Simulation summary

formula  symmetry  theory  result
Pt3P2  C2/c  r2SCAN  volume-normalized absorption cross section of a small nanosphere in water (400–700 nm) 13 μm²/μm³; volume-normalized absorption cross section of a small nanosphere in water (700–1350 nm) 4.4 μm²/μm³
Sr2PbTiO6  P21/c  r2SCAN  density of states effective mass for electrons 0.59 m₀; CB effective density of states at 300 K 1.1e+19 cm⁻³; energy offset of the second conduction band from the first 0.00 eV; hole effective mass mh* 3.0 m₀; valence-band density-of-states effective mass 8.7 m₀; Nv at 300 K 6.4e+20 cm⁻³